First-principles data

Cu₂GeMgSe₄ [I-42m], under uniaxial strain of +1.5% in the [001] direction | PET-OMat-S (machine-learned potential) | elastic strain energy 0.723 meV atom⁻¹ | axial stress under uniaxial loading (tensile positive) 0.672 GPa
CaO₈Zn₇ [P3m1] | DFT-PBEsol | C13 103.8 GPa | C33 181.4 GPa | C44 32.74 GPa | isotropic Poisson ratio (VRH) 0.380 | longitudinal acoustic velocity (polycrystalline average) 5.826 km s⁻¹ | transverse wave speed c_T in a polycrystalline solid 2.565 km s⁻¹
HfSi (hafnium monosilicide) [Fm-3m] | RPA@r2SCAN | formation enthalpy -0.46 eV atom⁻¹ [observed: HfSi (Pnma): formation enthalpy -34 kcal/mol (298 K, listed as formation energy)]
Co₂PtTi [P4/mmm], under biaxial strain of -2.25% in the (001) plane, other dimensions fixed | DFT-r2SCAN (remark: doubtful) | nearest-neighbor distance averaged over all atoms 2.553 angstrom | min. Co–1NN distance 2.553 angstrom | distance from Co to its farthest first-shell neighbor 2.615 angstrom
Al₂As₃BiGa₂ [R3m] | DFT-PBEsol | volume 24.8 Å³ per atom
Co₄FeMn [P6/mmm] | PBEsol+DMFT | calculated bandgap energy 0.00 eV
GaHSe [P1] | MACE-MPA-0+D3(BJ) (machine-learned potential) (remark: doubtful; without LO-TO splitting) | highest optical phonon frequency at Γ 4149 cm-1
Ca2IrZnC [P4/mmm] | PET-OMat-S (machine-learned potential) | Voigt–Reuss–Hill shear modulus 40.79 GPa | E_Hill 103.1 GPa | C11 126.3 GPa | C12 6.79 GPa | C13 28.29 GPa | C33 366.3 GPa
CsF₃Ta [Pm-3m] | GAM | B_0 67 GPa
CV₂Zr [Cmcm], keeping the NbV₂C lattice | DFT-r2SCAN | DOS within ~0.2 eV of E_F 0.670 states/eV per atom
CdMgSeTe [I2₁2₁2₁] | PET-MAD-S 1.6+D3(BJ) (machine-learned potential) | Voigt–Reuss–Hill shear modulus 14.60 GPa | E_Hill 39.37 GPa | isotropic Poisson ratio (VRH) 0.348 | longitudinal acoustic velocity (polycrystalline average) 3.651 km s⁻¹ | transverse wave speed c_T in a polycrystalline solid 1.761 km s⁻¹ | Debye temperature Θ_D from the average sound velocity 189.1 K
C₃Cd₂N₆Zn [C2/m], (010)-plane biaxial strain: +1% | DFT-PBEsol | volume 12.2 Å³ per atom